NaClF2 (P63/mmc, no. 194) was studied in LDA, where its volume equals 15.5 Å³ per atom.
TiRh3 (Pm-3m) was studied in LDA (remark: without LO-TO splitting), where its highest Γ-point phonon frequency equals 232 1/cm.
Au2MgCa (P4/mmm, no. 123) was studied in LDA, where its mean density of states in a window of roughly ±0.2 eV centred on EF equals 0.400 states/eV per atom and its Fermi velocity averaged over the Fermi surface equals 8.250 10⁵ m/s.
Within SevenNet-l3i5 (machine-learned potential), VMoHf2N2 (Pm, no. 6) is found to have a formation enthalpy of -0.89 eV/atom.
Within r2SCAN, NiBa3O4 (R-3c, no. 167) (ε_[11-20] = -1.2%, uniaxial) is found to have a mean lateral strain ε_lat of 0.404 %.
Within HSE06, HfTi3Se8 (P1) is found to have a calculated band-gap energy of 0.64 eV.
rock-salt CaO (Fm-3m) (-0.8% biaxial strain in the (111) plane) was studied in r2SCAN+D3(BJ)-ATM, where its min. optical phonon freq. at Γ (imag. as negative) equals 298.1 1/cm, its average ε∞ equals 3.533, its static refractive index n(0) averaged over directions equals 1.880 and its signed birefringence (nε − nω) equals 0.006. Measurements on unstrained CaO (Fm-3m) find an electronic permittivity of 3.28 (square of refractive index, labelled sodium D line). Measurements on unstrained CaO (lime, cubic, Fm-3m) find a refractive index of 1.84 (at 589 nm).
La4RuIr (Cmmm) was studied in PET-OMat-S (machine-learned potential), where its shear modulus (VRH average) equals 17.57 GPa, its Hill-averaged Young's modulus equals 47.55 GPa, its VRH Poisson's ratio equals 0.353, its polycrystalline P-wave velocity equals 3.305 km/s, its polycrystalline transverse sound velocity equals 1.574 km/s and its θD from the mean sound velocity equals 164.1 K.
CuAgYMg (F-43m, no. 216) was studied in TM, where its mean density of states in a window of roughly ±0.2 eV centred on EF equals 0.770 states/eV per atom and its Fermi velocity averaged over the Fermi surface equals 4.736 10⁵ m/s.
2H-NbSe2 (P63/mmc) (+3% shear strain between [1-100] and [0001]) was studied in r2SCAN+D3(BJ), where its mean NN distance equals 2.595 Å, its minimum first-shell coordination distance d_min of Se equals 2.594 Å and its distance from selenium to the furthest atom in its first coordination sphere equals 2.602 Å.
Within r2SCAN, copper niobate (P-1, no. 2) (remark: not the ground state) is found to have a lattice parameter a of 3.848 Å, a b lattice parameter of 5.149 Å, a cell length c of 6.470 Å, a D_calc of 5.134 g cm⁻³, a mean NN distance of 1.868 Å and a mean bond length at the O site for 2-fold coordination of 1.926 Å. In experiments on CuNb2O6 (phase not stated), the density is 5.6 g/cm³.
Ga4V2Mg (I4/mmm, no. 139) was studied in PBEsol+SOC, where its mean density of states in a window of roughly ±0.2 eV centred on EF equals 0.525 states/eV per atom.
Mg5CdZn2O8 (P4/mmm) (at 10 GPa) was studied in LMBJ, where its calculated band-gap energy equals 3.05 eV.
In6P2AsSb3 (P3m1, no. 156) was studied in SevenNet-l3i5 (machine-learned potential) (remark: without LO-TO splitting), where its highest Γ-point phonon frequency equals 307 1/cm.
Ta3WCo2 (Fmm2) (+0.75% biaxial strain in the (001) plane) was studied in PBEsol (remark: without LO-TO splitting), where its highest Γ-point phonon frequency equals 346 1/cm.
Within r2SCAN, Mg4ZnS3Se2 (Cm) is found to have a highest Gamma-point phonon wavenumber of the calculated cell of 361.6 1/cm and a mixing enthalpy with respect to Cm Zn5S3Se2 and Cm Mg5S3Se2 of 11.24 meV/atom.
Within EAM (force field), Pd2Ta3 (I4/mmm, no. 139) (+2% biaxial (001) strain at constant perpendicular cell length) (remark: without LO-TO splitting) is found to have a highest Γ-point phonon frequency of 144 1/cm.
Within vdW-DF-cx, PtIrWV (Pmmm, no. 47) is found to have a volume of 14.4 Å³ per atom.
CdKCsO2 (C2/m, no. 12) was studied in PBEsol (remark: without LO-TO splitting), where its highest Γ-point phonon frequency equals 498 1/cm.
Ga2Na2OSe3 (C2, no. 5) ([010] axis strained by +1%, remaining dimensions unchanged) was studied in GLLB-SC, where its calculated lowest direct band-gap energy E_dir equals 3.693 eV.
Within rMS-RPBEl, PtNi2Ga (I-4m2) is found to have a net spin moment of 0.24 μB/atom.
Au3V (I4/mmm, no. 139) was studied in LDA (remark: not the ground state), where its mean density of states in a window of roughly ±0.2 eV centred on EF equals 1.208 states/eV per atom, its Fermi velocity averaged over the Fermi surface equals 1.993 10⁵ m/s, its degree of spin polarisation around EF equals 56.16 % and its highest spin magnetic moment among all atomic sites equals 1.742 μB.
La2SSe2 (Immm) was studied in M06-SX, where its calculated band-gap energy equals 2.56 eV.
Within PBEsol, Heusler GaCo2Ti is found to have a min. optical phonon freq. at Γ (imag. as negative) of 220.6 1/cm.